F6 Hg1 Mg1 Na2 (space group R3), R3-type order, 46% pairs of dissimilar atoms by hybrid DFT (HSE06) → calculated band gap 4.42 eV
Mg2 O6 Ti1 Zr1 (space group R3) by GW (G0W0@PBEsol) → calculated band gap 5.72 eV
Al1 As1 Cs1 H1 (space group P3m1), (0001) plane strained biaxially by +2.4% by hybrid DFT (HSE06) → calculated band gap 2.35 eV
Rh2 Ru1 Sn3 U3 (space group P-6), (0001) plane strained biaxially by +0.5% by DFT-PBEsol → calculated band gap 0.00 eV
FeSi-type chromium monogermanide by hybrid DFT (HSE06) → calculated band gap 0.00 eV
Re1 S6 V2 (space group Cm) by rVV10 → calculated band gap 0.00 eV
Al1 Ga2 N2 P1 (space group P3m1) by PBEsol+D3(BJ) → calculated band gap 0.00 eV
As1 Co1 O4 (space group C2/m) by hybrid DFT (HSE06) → calculated band gap 4.16 eV
C6H18Cl4P2Si (space group P21/c), at p = 1 GPa by RS-DDH → calculated band gap 7.08 eV
BaAl2Ga2O7 (space group P63/m), at 4.5 GPa by TASK → calculated band gap 6.61 eV
Ta3 Ti2 W3 (space group Immm), uniaxial [001] strain of +1.6% by hybrid DFT (HSE06) → calculated band gap 0.00 eV
PbCdSTe (space group R3m), at 0.5 GPa by DFT-PBEsol (remark: doubtful: the gap is so narrow that the bands may be crossed or inverted) → calculated band gap 0.03 eV
Ca5 P8 (space group C2/m), (001) plane strained biaxially by +1% by hybrid DFT (HSE06) → calculated band gap 1.95 eV
Fe1 Lu3 O6 (space group Cmc21), keeping the La3FeO6 lattice by LAK (remark: doubtful: a control may not isolate what it is meant to, or may not be quite as described) → calculated band gap 2.41 eV
CsBr3 (space group R-3m) by TM → calculated band gap 2.33 eV
ScGe2SbTe5 (space group P3m1), +1% biaxial strain in the (0001) plane by M11 → calculated band gap 3.84 eV